According to r²SCAN+rVV10, tetragonal SnTeTi4 in I4mm (remark: the magnetic order is undecided) has a magnetization M of 0.25 μB/atom. According to r²SCAN+rVV10, tetragonal As3Ga2In in I-4m2 has a magnetization M of 0.00 μB/atom.